We ran MACE-MPA-0+D3(BJ) (machine-learned potential) on HfSnO₄ (space group P2₁/c, no. 14) and found that its total energy with respect to the P-4m2 structure is -57.67 meV atom⁻¹. We ran r2SCAN meta-GGA on ordered Cd₀.₅Zn₀.₅Te (space group I-42d, no. 122) and found that its total energy with respect to the P-4m2 structure is -9.16 meV atom⁻¹.